HISS gives the (100) surface of FeCo2Pt [I-4m2] (7.2 Å film) a computed Eg of 0.00 eV.

HISS gives a (112̄0) slab of YAgOSe [R3̄m] (7.9 Å thick) a computed Eg of 2.37 eV.

HSE predicts that Ti6AsPO [Cm] has a computed Eg of 0.00 eV.

PBEsol+DMFT predicts that a (1 0 0) slab of Ta₂Co₂Al [P4/mbm] (6.8 Å thick) has a computed Eg of 0.00 eV.

HISS gives a (100) surface slab of YInGaN₃ (about 11 Å thick, orientation given in the ordered crystal's axes, with phosphorus in place of the outermost nitrogen) a computed Eg of 0.75 eV.

HSE gives a (101̄0) surface slab of CoSn (roughly 10 Å in thickness, outermost Sn sites occupied by Si) a computed Eg of 0.00 eV.

r²SCAN+D3(BJ) predicts that SrYCuS₃ [P2₁/m] has a computed Eg of 0.97 eV.

BEEF-vdW gives AlGaS2Se [Cm] a computed Eg of 0.98 eV.

HSE gives NiCo₃Al₂ [P4/mmm] a computed Eg of 0.00 eV.

r²SCAN+D3(BJ) gives a two-dimensional (2D) nanosheet of PdNb₂S₃Se₃ [Cm] (layer count 1) a computed Eg of 0.00 eV.

HISS+SOC predicts that Pd₄Pt₂Ge₃ [Amm2] has a computed Eg of 0.00 eV.

HSE predicts that V₃WCr [C2/m] has a computed Eg of 0.00 eV.

revTPSS gives BaSr2Si3O9 [R3m] a computed Eg of 4.45 eV.

GGA-PBEsol predicts that MgPt₂Ga [Fmmm] has a computed Eg of 0.00 eV.

r²SCAN+SOC predicts that the (100) surface of SrAuZnSi2 [I-4m2] (6.4 Å film) has a computed Eg of 0.00 eV.

DD-r²SCANH predicts that AuAsO₄ [C2/c] has a computed Eg of 4.47 eV.